Calculated properties

Ba$_2$Rh$_4$SbSn$_3$ in P$\bar{4}$m2 was studied in r²SCAN, where its unsigned quadrupole coupling constant (QCC) of Sb equals 203 MHz and its highest pure quadrupole resonance frequency of antimony equals 61.0 MHz. AlBa$_2$Ge in P2$_1$/m was studied in r²SCAN, where its unsigned quadrupole coupling constant (QCC) of Ge equals 11.6 MHz and its highest pure quadrupole resonance frequency of germanium equals 1.85 MHz. Within r²SCAN, La2Pd4Ga3Sb in P-4m2 is found to have an unsigned quadrupole coupling constant (QCC) of Sb of 201 MHz and a highest pure quadrupole resonance frequency of antimony of 60.4 MHz. AsCaNNi in P4/nmm was studied in r²SCAN, where its unsigned quadrupole coupling constant (QCC) of Ni equals 8.74 MHz, its highest pure quadrupole resonance frequency of nickel equals 4.37 MHz, its As-site V$_{zz}$ equals 2.60 ×10²¹ V/m², its EFG asymmetry (As) equals 0.00, its unsigned quadrupole coupling constant (QCC) of As equals 19.5 MHz and its highest pure quadrupole resonance frequency of arsenic equals 9.76 MHz. F$_{10}$MnSr$_4$ in I4/m was studied in r2SCAN+U, where its unsigned quadrupole coupling constant (QCC) of Mn equals 0.266 MHz and its highest pure quadrupole resonance frequency of manganese equals 0.080 MHz. Within r2SCAN+rVV10, KRb3Cs2Br6 in C2/m, no. 12 is found to have an unsigned quadrupole coupling constant (QCC) of K of 0.510 MHz and a highest pure quadrupole resonance frequency of potassium of 0.264 MHz. Within r²SCAN, ZrCoGe3 in Pbcm is found to have an unsigned quadrupole coupling constant (QCC) of Co of 12.6 MHz and a highest pure quadrupole resonance frequency of cobalt of 2.42 MHz. Within r2SCAN+U, ZnCrTi(PO4)3 in R3c is found to have an unsigned quadrupole coupling constant (QCC) of Cr of 2.51 MHz, a highest pure quadrupole resonance frequency of chromium of 1.26 MHz, a Ti-site V$_{zz}$ of 0.39 ×10²¹ V/m², an EFG asymmetry (Ti) of 0.00, an unsigned quadrupole coupling constant (QCC) of Ti of 2.31 MHz and a highest pure quadrupole resonance frequency of titanium of 0.495 MHz. ordered Ba$_{0.5}$Ca$_{0.5}$Ga in Pnma was studied in r²SCAN, where its unsigned quadrupole coupling constant (QCC) of Ca equals 3.20 MHz, its highest pure quadrupole resonance frequency of calcium equals 0.646 MHz, its Ga-site V$_{zz}$ equals 5.59 ×10²¹ V/m², its EFG asymmetry (Ga) equals 0.71, its unsigned quadrupole coupling constant (QCC) of Ga equals 23.1 MHz and its highest pure quadrupole resonance frequency of gallium equals 12.5 MHz. Within r²SCAN, CaEuO$_7$P$_2$ in P$\bar{1}$ is found to have an unsigned quadrupole coupling constant (QCC) of Eu of 224 MHz and a highest pure quadrupole resonance frequency of europium of 61.0 MHz. LaMgPd in Pnma was studied in r²SCAN, where its unsigned quadrupole coupling constant (QCC) of Mg equals 1.37 MHz, its highest pure quadrupole resonance frequency of magnesium equals 0.401 MHz, its Pd-site V$_{zz}$ equals 10.0 ×10²¹ V/m², its EFG asymmetry (Pd) equals 0.88, its unsigned quadrupole coupling constant (QCC) of Pd equals 160 MHz and its highest pure quadrupole resonance frequency of palladium equals 43.2 MHz. Within r²SCAN, MnN$_3$Zn$_2$ in Cmc2$_1$ is found to have an unsigned quadrupole coupling constant (QCC) of Mn of 20.9 MHz and a highest pure quadrupole resonance frequency of manganese of 6.22 MHz. Within r²SCAN, Al$_3$Ir$_2$La in P6/mmm is found to have an unsigned quadrupole coupling constant (QCC) of Al of 13.2 MHz and a highest pure quadrupole resonance frequency of aluminum of 3.53 MHz. ScInBr4 in C2/m was studied in r2SCAN+rVV10, where its unsigned quadrupole coupling constant (QCC) of In equals 78.9 MHz and its highest pure quadrupole resonance frequency of indium equals 12.8 MHz. CsEuPSe4 in P21/m was studied in r2SCAN+rVV10, where its unsigned quadrupole coupling constant (QCC) of Eu equals 171 MHz, its highest pure quadrupole resonance frequency of europium equals 49.7 MHz, its P-site V$_{zz}$ equals 0.58 ×10²¹ V/m² and its EFG asymmetry (P) equals 0.33. Sc6MoBi2 in P-62m was studied in r²SCAN, where its unsigned quadrupole coupling constant (QCC) of Bi equals 3.57 MHz and its highest pure quadrupole resonance frequency of bismuth equals 0.596 MHz. Al$_4$GeRh in I4$_1$/amd was studied in r²SCAN, where its unsigned quadrupole coupling constant (QCC) of Ge equals 4.03 MHz and its highest pure quadrupole resonance frequency of germanium equals 0.671 MHz. BaGa$_2$GeMn in P4/mmm was studied in r²SCAN, where its unsigned quadrupole coupling constant (QCC) of Mn equals 8.11 MHz, its highest pure quadrupole resonance frequency of manganese equals 2.43 MHz, its Ga-site V$_{zz}$ equals -15.9 ×10²¹ V/m², its EFG asymmetry (Ga) equals 0.32, its unsigned quadrupole coupling constant (QCC) of Ga equals 65.9 MHz and its highest pure quadrupole resonance frequency of gallium equals 33.5 MHz. Within r2SCAN+U+rVV10, MgMn3Cl8 in R-3m is found to have an unsigned quadrupole coupling constant (QCC) of Mn of 7.14 MHz and a highest pure quadrupole resonance frequency of manganese of 2.13 MHz. Within r²SCAN, InIrO$_6$Ti in P4$_2$nm is found to have an unsigned quadrupole coupling constant (QCC) of Ti of 19.8 MHz and a highest pure quadrupole resonance frequency of titanium of 4.13 MHz. Bi$_6$PdPt in R$\bar{3}$ was studied in r2SCAN+rVV10, where its unsigned quadrupole coupling constant (QCC) of Bi equals 217 MHz and its highest pure quadrupole resonance frequency of bismuth equals 35.5 MHz. Within r²SCAN, TmNiAl2 in Cmcm is found to have an unsigned quadrupole coupling constant (QCC) of Al of 7.41 MHz and a highest pure quadrupole resonance frequency of aluminum of 2.21 MHz. Mg14ZnAl in P4/mmm was studied in r²SCAN, where its unsigned quadrupole coupling constant (QCC) of Al equals 1.33 MHz and its highest pure quadrupole resonance frequency of aluminum equals 0.398 MHz. Within r2SCAN+U, tavorite lithium iron sulfate fluoride in P$\bar{1}$ is found to have an unsigned quadrupole coupling constant (QCC) of S of 1.98 MHz, a highest pure quadrupole resonance frequency of sulfur of 0.994 MHz, a F-site V$_{zz}$ of 6.27 ×10²¹ V/m² and an EFG asymmetry (F) of 0.95.